AlGa2N2Sb in Cm by r²SCAN => formation energy from the elements -0.38 eV atom⁻¹
Zn5S3Se2 in R-3m by AM05 (remark: doubtful: it includes the strain energy of another functional's geometry) => formation energy from the elements -0.43 eV atom⁻¹
IrRuW2 in P4/mmm by HSE06 (remark: doubtful: it includes the strain energy of another functional's geometry) => formation energy from the elements -0.13 eV atom⁻¹
strontium carbonate in Ama2 by PBEsol => formation energy from the elements -2.31 eV atom⁻¹ [experiment: SrCO3 (Pnma): formation enthalpy = -1220.1 kJ/mol (298 K)]